DFT results

* Si(111) terminated with one Cl per outermost Si atom, etch step Cl(g) → Cl (on the site's own Si), with the surface's Si-Si and Si-Si (the named bond) parted, and Si-Cl formed (the first reaction of Cl• near the Si-Si back bond of (*Si)2SiCl2; once the site has reacted with 1 Cl2), 1.15 nm² cell: transition-state theory on HSE06-D3(BJ)//r²SCAN+rVV10 (remark: this method missed its lab check on barriers; an adsorbed atom starts beneath the surface; another bond may react more easily; includes the strain of a crowded layer; semilocal DFT tends to lower or remove radicals' barriers) log10 of the first-order rate constant in s⁻¹ for reaction of the adsorbed reactant at 25 °C 4.5, log10 of the first-order rate constant in s⁻¹ for reaction of the adsorbed reactant at 250 °C 7.8, log10 of the first-order rate constant in s⁻¹ for reaction of the adsorbed reactant at 600 °C 9.5
* V_Si near the interface of HfO<sub>2</sub>-capped SiO<sub>2</sub> on Si<sub>0.75</sub>Ge<sub>0.25</sub>(001) strained to Si, 3.1 Å into the Si0.75Ge0.25 from interface 4, the lower (001) face of Si0.75Ge0.25 against SiO2, at a site bonded to 2 Ge + 2 Si: DFT-r2SCAN (remark: one site in one model; a nearby site is lower; a lower state of another sort isn't counted; not converged with the cell's size; the same calculation in HSE06 missed its lab check) defect transition level (0/-1) above E<sub>V</sub> of Si<sub>0.75</sub>Ge<sub>0.25</sub> 0.04 eV
* SiO<sub>2</sub>-on-silicon system with (110) substrate orientation, Si atom (bonded to 1 O at 1.65 Å and 3 Si at 2.33 to 2.38 Å; bonded to the added O; 0.8 Å into the Si from the interface) at interstitial O (charge 0; 0.7 Å into the Si from the interface) in a stack: PBEsol ΔSCF on HSE06 geometries (remark: atoms' shifts narrowly missed their lab check; one small model of the interface; the frozen core made Si's shifts 12% too large in test molecules) Si 2p core-level shift relative to the mean binding energy inside defect-free Si 0.49 eV, initial-state component of the Si 2p binding-energy shift, referenced to the average peak position inside the pristine silicon 0.04 eV, total minus initial-state Si 2p binding energy shift, both relative to the interior average of the defect-free Si 0.45 eV
* fluorinated rutile GeO<sub>2</sub>(110) slab (initially 5.6 terminal F nm⁻² and 5.6 μ-F nm⁻²) with 3.7 O nm⁻² exchanged for 2 F each, 1.07 nm² cell: r²SCAN+rVV10 (remark: a rebuilt layer, which a real surface needn't reach; sensitive to the slab's thickness) average length of intact back bonds to F and O before modification, for surface Ge that bonds to 1 added F 1.900 angstrom, ⟨d⟩ after modification (intact back bonds to F and O, surface Ge with 1 added F) 1.881 angstrom